Computed values

Crystal & Symmetry & System & Theory & Result \\
\hline
tetragonal Ta$_4$N$_5$ & #87 & point defect Fe$_\text{Ta}$, on 1 of 16 sublattice sites & HISS & total magnetic moment per cell 3.736 μB; largest on-site spin moment 3.461 μB \\
Zr5Ge3 & P63/mcm & Sb substituting for Ge, 1 in 12 & PBEsol & energy of substitution 0.4 eV \\